Within PW6B95-D3(BJ)//ωB97X-D3(BJ), the gas-phase silylation Ru(C2H5)Cp(CO)2 + SiH4 → Ru(C2H5)(SiH3)(CO)2 + CpH (remark: not checked against measurements) is found to have an enthalpy of the singlet transition state relative to the separated reactants at 298 K of 178.6 kJ mol⁻¹.
Within r²SCAN-D4//PBE0-D3(BJ), the gas-phase reaction Ga(iPr)3 → GaH(iPr)2 + propene (remark: the same calculation in ωB97M-V missed its lab check) is found to have a single-step barrier height in enthalpy at 298 K of 116.5 kJ mol⁻¹.